Simulation summary

With r2SCAN+rVV10, we obtain for Rb2OsBr2Cl4 (Fmmm, no. 69) a volume per atom of 28.0 A^3/atom. With r²SCAN, we obtain for the Y-Mg-Ru compound Y9Mg4Ru (P6_3/mmc, no. 194) a volume per atom of 28.6 A^3/atom. With r²SCAN, we obtain for the Ti-Cr-Mn compound Ti2Cr3Mn (R-3m, no. 166) a volume per atom of 13.1 A^3/atom. With r²SCAN, we obtain for Sr3SF3 (R-3, no. 148) a volume per atom of 22.0 A^3/atom.